Computed values

compound & space group & system & lab value & functional & remark & result \\
\hline
Ti3MoN2 & Imm2 & (010) surface, 8.3 Å film & - & GGA-PBEsol & - & DOS within ~0.2 eV of E_F 0.846 states/eV per atom \\
Ta3MoCo2 (110) surface & Fmm2, orthorhombic & t_film = 4.2 Å & - & GGA-PBEsol & - & DOS within ~0.2 eV of E_F 1.177 states/eV per atom \\
BaHfSbBi & R3m, rhombohedral & - & - & GGA-PBE & - & DOS within ~0.2 eV of E_F 0.238 states/eV per atom; ⟨v_F⟩ 5.630 10⁵ m/s \\
NiCu5 & C2/m, monoclinic & - & - & optB88-vdW & - & DOS within ~0.2 eV of E_F 0.427 states/eV per atom \\
ordered In0.25Al0.75 & - & (0001)-cut slab, approx. thickness 8 Å, Ag instead of the outermost In & - & GGA-PBE & doubtful & DOS within ~0.2 eV of E_F 0.545 states/eV per atom \\
TiC & - & (001)-cut slab, approx. thickness 9 Å, Hf instead of the outermost Ti & - & PW91 & - & DOS within ~0.2 eV of E_F 0.188 states/eV per atom \\
delafossite PtCoO2 (11-20) surface & - & t_film = 7.1 Å & - & GGA-PBE & - & DOS within ~0.2 eV of E_F 0.583 states/eV per atom \\
YNbSi4 & Amm2, orthorhombic & - & - & GGA-PBE & doubtful & DOS within ~0.2 eV of E_F 0.198 states/eV per atom \\
MoRu3 & P63/mmc, hexagonal & - & - & r²SCAN & - & DOS within ~0.2 eV of E_F 0.953 states/eV per atom \\
Mo3CP2 & R32, rhombohedral & - & - & GGA-PBEsol & - & DOS within ~0.2 eV of E_F 0.452 states/eV per atom \\
Mo2CSi (100) surface & Pmn21, orthorhombic & t_film = 4.5 Å & - & r²SCAN & - & DOS within ~0.2 eV of E_F 0.557 states/eV per atom \\
AgIn & P-6m2 & - & - & WC & - & DOS within ~0.2 eV of E_F 0.305 states/eV per atom; ⟨v_F⟩ 11.28 10⁵ m/s \\
CaNiGeH & P4/nmm, tetragonal & - & - & MS2 & - & DOS within ~0.2 eV of E_F 0.353 states/eV per atom \\
NiZnS4 (010) surface & P21/c, monoclinic & t_film = 8.6 Å & - & r²SCAN & - & DOS within ~0.2 eV of E_F 0.460 states/eV per atom \\
W2MoN3 (010) surface & Cm, monoclinic & t_film = 5.7 Å & - & GGA-PBE & - & DOS within ~0.2 eV of E_F 0.391 states/eV per atom \\
ThPb & R-3m & (11-20) surface, 8.7 Å film & - & GGA-PBEsol & - & DOS within ~0.2 eV of E_F 0.871 states/eV per atom \\
TiP & P63/mmc, hexagonal & - & - & GGA-PBEsol & - & DOS within ~0.2 eV of E_F 0.351 states/eV per atom \\
TaC & - & (001) film, about 11 Å thick, with Nb for the outermost Ta & - & GGA-PBEsol & - & DOS within ~0.2 eV of E_F 0.335 states/eV per atom \\
TaW2 (10-10) surface & P-3m1, trigonal & t_film = 15.8 Å & - & revPBE & - & DOS within ~0.2 eV of E_F 0.693 states/eV per atom \\
FeCl2 & R-3m, rhombohedral & - & ordered moment 4.4 μB (hexagonal, for Fe, neutron diffraction) & GGA-PBE & - & DOS within ~0.2 eV of E_F 0.758 states/eV per atom; ⟨v_F⟩ 1.642 10⁵ m/s; spin polarization near E_F -100 %; largest single-site spin moment (m_max) 3.534 μB \\
Pt2Al9 (001) surface & P21/c, monoclinic & t_film = 4.4 Å & - & WC & - & DOS within ~0.2 eV of E_F 0.472 states/eV per atom \\
Ta & - & (111) film, about 10 Å thick, with Au for the outermost Ta & - & DFT-LDA & - & DOS within ~0.2 eV of E_F 1.167 states/eV per atom \\
AuInSn (0001) surface & R-3m, rhombohedral & t_film = 15.3 Å & - & PBE+D3(BJ) & - & DOS within ~0.2 eV of E_F 0.408 states/eV per atom \\
Pd5PtGe3 (010) surface & Amm2, orthorhombic & t_film = 11.5 Å & - & GGA-PBEsol & - & DOS within ~0.2 eV of E_F 0.296 states/eV per atom \\
AuCuSn2 (11-20) surface & P-3m1, trigonal & t_film = 6.5 Å & - & GGA-PBEsol & - & DOS within ~0.2 eV of E_F 0.593 states/eV per atom \\
PtTe2 & - & (10-10)-cut slab, thickness t ≈ 14 Å & - & DFT-LDA & doubtful & DOS within ~0.2 eV of E_F 0.353 states/eV per atom \\
WCoAl (0001) surface & P3112, trigonal & t_film = 6.4 Å & - & GGA-PBEsol & - & DOS within ~0.2 eV of E_F 0.611 states/eV per atom \\
B2 PtAl (110) surface & Pm-3m, cubic & t_film = 6.6 Å & - & WC & - & DOS within ~0.2 eV of E_F 0.390 states/eV per atom \\
GePbCSn & P3m1, trigonal & - & - & DFT-LDA & - & DOS within ~0.2 eV of E_F 0.253 states/eV per atom; ⟨v_F⟩ 3.870 10⁵ m/s \\
SrCaPt2Cd & Imm2 & (010) surface, 5.8 Å film & - & GGA-PBE & - & DOS within ~0.2 eV of E_F 0.351 states/eV per atom \\
LiCu2Sn (10-10) surface & P63/mmc, hexagonal & t_film = 10.9 Å & - & GGA-PBE & - & DOS within ~0.2 eV of E_F 0.372 states/eV per atom \\
MnFe2CoNi2 (001) surface & P2/m, monoclinic & t_film = 6.1 Å & - & LDA (VWN) & - & DOS within ~0.2 eV of E_F 0.896 states/eV per atom; largest single-site spin moment (m_max) 3.029 μB \\